DFT results

formula	system	theory	remark	C_Q(¹¹⁵In) [MHz]	net unpaired spin inside the atomic Voronoi polyhedron [electrons]
cubic In2O3	Sn–Zn complex (Sn_{In}–Zn_{In}), charge +1, spin 1/2, on the In site with 6 O at a mean 2.19 Å and the In site with 6 O at a mean 2.19 Å, about C1 symmetry, nucleus: In with 6 O at 2.12 to 2.26 Å, 2.26 Å from the atom with the most spin	PBEsol on HSE06 geometries	a lower, rearranged state exists	139	-0.005